DFT results

We ran r²SCAN on KCsH6GeO6 [R3, rhombohedral] (remark: doubtful) and found that its direction-averaged hole mass m_h (harmonic mean) is 4.312 m_e.
We ran GGA-PBE on GaGeTaO6 [P42nm] (at 7.5 GPa) and found that its direction-averaged hole mass m_h (harmonic mean) is 1.643 m_e.
When BiAgO2 [C2/m, monoclinic] is calculated with GGA-PBEsol, the direction-averaged hole mass m_h (harmonic mean) is 1.594 m_e.
We ran GLLB-SC on ordered MgS0.5Se0.5 [P3m1, trigonal] and found that its direction-averaged hole mass m_h (harmonic mean) is 0.921 m_e.
When In3P2As [Imm2, orthorhombic] is calculated with PBE+D3(BJ), the direction-averaged hole mass m_h (harmonic mean) is 0.072 m_e.
When ordered Sn0.75Si0.25C [P-43m, cubic] ((001) in-plane biaxial strain of +1%, no out-of-plane cell relaxation) is calculated with GGA-PBE, the direction-averaged hole mass m_h (harmonic mean) is 0.503 m_e.
We ran GLLB-SC on TiO2(B) [C2/m, monoclinic] (+3.6% [010] uniaxial strain) and found that its direction-averaged hole mass m_h (harmonic mean) is 3.916 m_e. Measurements on unstrained TiO2 (anatase, I41/amd) find a hole mass of 0.8 m_e.
When TiSrO3 [R3m, rhombohedral] is calculated with LDA (VWN) (remark: doubtful), the direction-averaged hole mass m_h (harmonic mean) is 1.133 m_e.
We ran GGA-PBEsol on Sc2InYO6 [R32, rhombohedral] and found that its direction-averaged hole mass m_h (harmonic mean) is 0.703 m_e.
When ordered Sc0.625Al0.375N [P3m1, trigonal] is calculated with LDA, the direction-averaged hole mass m_h (harmonic mean) is 0.440 m_e.
When BiTiBaLiO6 [F-43m, cubic] (12 GPa) is calculated with GGA-PBE (remark: doubtful), the direction-averaged hole mass m_h (harmonic mean) is 1.299 m_e.
We ran r²SCAN on ordered YSc2.5In0.5N4 [C222, orthorhombic] and found that its direction-averaged hole mass m_h (harmonic mean) is 0.402 m_e.